BaSrLiReO$_{6}$ (F-43m), molybdenum-for-rhenium substitution, 1-in-4 replacement
functional: PET-OMAD-S+D3(BJ) (machine-learned potential)
energy of substitution: -0.2 eV

zinc(II) iodide, bromine-for-iodine substitution in a sheet, 1-in-24 replacement
functional: DFT (PBEsol)
energy of substitution: -0.4 eV

BiSbSeTe$_{2}$ (R3m), germanium-for-antimony substitution, 1-in-7 replacement
functional: r2SCAN+rVV10
remark: doubtful: it includes the strain energy of another functional's geometry
energy of substitution: 0.6 eV

PbCdSeTe (R3m), antimony-for-selenium substitution, 1-in-7 replacement
functional: DFT (PBE)
remark: doubtful: it includes the strain energy of another functional's geometry
energy of substitution: 1.5 eV

zirconium(III) nitride (P-3m1), oxygen-for-nitrogen substitution, 1-in-18 replacement
functional: SCAN
remark: doubtful: it includes the strain energy of another functional's geometry
energy of substitution: -1.6 eV

BaCd$_{2}$CTe (P3m1), iodine-for-tellurium substitution, 1-in-6 replacement
functional: PBE+D3
remark: doubtful: it includes the strain energy of another functional's geometry
energy of substitution: -0.1 eV

WTi$_{3}$C$_{4}$ (R-3m), molybdenum-for-titanium substitution (site 2 of 2), 1-in-12 replacement
functional: DFT (PBE)
energy of substitution: 1.4 eV

ordered Ge$_{0.1}$Si$_{0.9}$ (R3m), phosphorus-for-silicon substitution (site 4 of 9), 1-in-36 replacement
functional: r2SCAN meta-GGA
energy of substitution: 0.3 eV

ordered Zn$_{0.75}$Cd$_{0.25}$Se (P-43m), magnesium-for-cadmium substitution, 1-in-4 replacement
functional: DFT (PBE)
energy of substitution: -1.3 eV

Al$_{6}$P$_{2}$NAs$_{3}$ (P31m), erbium-for-aluminum substitution (site 1 of 3), 1-in-18 replacement
functional: MACE-MPA-0+D3(BJ) (machine-learned potential)
energy of substitution: -0.6 eV

AgTa$_{2}$Sb$_{3}$ (P-4m2), platinum-for-silver substitution, 1-in-4 replacement
functional: SevenNet-l3i5 (machine-learned potential)
energy of substitution: -1.3 eV

SnGeSSe$_{3}$ (P3m1), bismuth-for-tin substitution, doped at 1 in 4, biaxially strained by -1.6% in the (0001) plane
functional: DFT-LDA
remark: doubtful: it includes the strain energy of another functional's geometry
energy of substitution: 1.2 eV

hexagonal close-packed elemental magnesium, substitutional lithium dopant, 1-in-36 replacement
functional: DFT-LDA
remark: doubtful: it includes the strain energy of another functional's geometry
energy of substitution: -0.1 eV

La$_{3}$CuGeSe$_{7}$ (P6$_{3}$), phosphorus-for-selenium substitution (site 1 of 3), 1-in-14 replacement
functional: SCAN
remark: doubtful: it includes the strain energy of another functional's geometry
energy of substitution: 2.3 eV

ordered Si$_{0.5}$Ge$_{0.5}$ (P3m1), arsenic-for-germanium substitution (site 3 of 6), 1-in-18 replacement
functional: PET-OMat-S (machine-learned potential)
energy of substitution: 0.3 eV

ditantalum pentoxide (Cmmm), fluorine-for-oxygen substitution (site 1 of 3), 1-in-20 replacement
functional: DFT (PBE)
remark: doubtful
energy of substitution: -0.2 eV

Ge$_{2}$SbAuTe$_{5}$ (P3m1), iodine-for-tellurium substitution (next to 6 Ge), 1-in-20 replacement
functional: r2SCAN meta-GGA
remark: doubtful: it includes the strain energy of another functional's geometry
energy of substitution: -0.2 eV

ordered InSe$_{0.25}$S$_{0.75}$ (Pm), nitrogen-for-selenium substitution, 1-in-4 replacement
functional: DFT-LDA
remark: doubtful: it includes the strain energy of another functional's geometry
energy of substitution: 2.4 eV

In2Ga2Se3Te (P3m1), Sb substituting for Se (site 1 of 3), 1 in 12
functional: PBE+D3(BJ)
energy of substitution: 1.9 eV

lead zirconate titanate 50/50 (P4mm), nitrogen-for-oxygen substitution (next to 1 Zr), 1-in-24 replacement
functional: SevenNet-l3i5 (machine-learned potential)
energy of substitution: 4.5 eV

α-elemental thallium, substitutional indium dopant, 1-in-36 replacement
functional: PBE+D3(BJ)
remark: doubtful: it includes the strain energy of another functional's geometry
energy of substitution: 0.1 eV

Hf$_{3}$CN$_{2}$ (P-3m1), boron-for-nitrogen substitution, 1-in-8 replacement
functional: DFT (PBEsol)
energy of substitution: 2.6 eV

rock-salt CaSe (Fm-3m), Te substituting for Se, 1 in 16
functional: PBE+D3(BJ)
remark: doubtful: it includes the strain energy of another functional's geometry
energy of substitution: 1.0 eV

Si2CGe (P3m1), Ga substituting for Si (4-fold site), 1 in 18
functional: PET-MAD-S 1.6 (machine-learned potential)
energy of substitution: 0.1 eV

Si$_{3}$C (R3m), aluminum-for-silicon substitution (next to 3 C), 1-in-21 replacement
functional: DFT (PBEsol)
energy of substitution: -1.1 eV

ordered Ge$_{0.5}$Si$_{0.5}$O$_{2}$ (Cmmm), boron-for-silicon substitution, 1-in-4 replacement
functional: DFT (PBEsol)
remark: doubtful: it includes the strain energy of another functional's geometry
energy of substitution: 5.1 eV

HfZrO4 (P-4m2), Si substituting for Zr, 1 in 4
functional: DFT (PBE)
energy of substitution: 2.8 eV

ordered Ge$_{1.5}$Si$_{1.5}$N$_{4}$ (C2), aluminum-for-silicon substitution (site 2 of 2), 1-in-6 replacement
functional: r2SCAN+D3(BJ)
remark: doubtful: it includes the strain energy of another functional's geometry
energy of substitution: 0.9 eV

C15 HfW$_{2}$ (Fd-3m), titanium-for-hafnium substitution, 1-in-8 replacement
functional: DFT (PBEsol)
energy of substitution: 0.7 eV

ThBiSe (P4/nmm), Y substituting for Th, 1 in 8
functional: r2SCAN+SOC
remark: doubtful: it includes the strain energy of another functional's geometry
energy of substitution: -0.6 eV

ordered Al$_{0.5}$Ga$_{0.5}$Cl$_{3}$, lead-for-gallium substitution in a sheet, 1-in-4 replacement
functional: DFT (PBE)
remark: doubtful: it includes the strain energy of another functional's geometry
energy of substitution: 1.7 eV

ordered Hf$_{0.5}$Ti$_{0.5}$C (R-3m), magnesium-for-titanium substitution, 1-in-7 replacement
functional: DFT (PBE)
energy of substitution: 4.4 eV